When a neutral O vacancy (3-fold site) in RbInMo2O8 (P-3m1) (36-atom cell) is calculated with HISS, the theoretical largest energy gap near the Fermi level is 4.173 eV and the theoretical HOMO-LUMO energy gap ΔEHL is 4.173 eV.
We ran HSE06 on tetragonal AlLa5Se8 (I-4) (remark: doubtful) and found that its theoretical largest energy gap near the Fermi level is 0.875 eV.
When triclinic Sn6Ge12Si29P (P1) is calculated with r2SCAN+rVV10, the theoretical largest energy gap near the Fermi level is 0.343 eV and the theoretical HOMO-LUMO energy gap ΔEHL is 0.000 eV.
We ran r2SCAN+D3(BJ) on S substituting for Se in BeAg2GeSe4 (I-4) (1 in 16) and found that its theoretical largest energy gap near the Fermi level is 1.229 eV and its theoretical HOMO-LUMO energy gap ΔEHL is 1.229 eV.
We ran LC-ωPBE+SOC on orthorhombic HZnOF (Pnma) and found that its theoretical largest energy gap near the Fermi level is 10.38 eV and its theoretical HOMO-LUMO energy gap ΔEHL is 10.38 eV. When HZnOF (Pna21) is measured, the optical gap is 3.25 eV (298 K, indirect transition assumed in Tauc analysis, UV-Vis Tauc plot).
When lead-site indium in orthorhombic PbRb2O3 (Pnma) (1 out of 4) is calculated with HSE06 (remark: doubtful), the theoretical largest energy gap near the Fermi level is 1.422 eV.
When a neutral germanium vacancy (site 2 of 3) in trigonal ordered Sn0.5Ge0.5Se (P3m1) (periodic cell with 36 atoms) is calculated with r2SCAN, the theoretical largest energy gap near the Fermi level is 0.406 eV and the theoretical HOMO-LUMO energy gap ΔEHL is 0.000 eV.
We ran HSE06 on antimony-site sulfur in orthorhombic CuK2Sb (Cmcm) (1 out of 8) and found that its theoretical largest energy gap near the Fermi level is 1.495 eV and its theoretical HOMO-LUMO energy gap ΔEHL is 0.000 eV.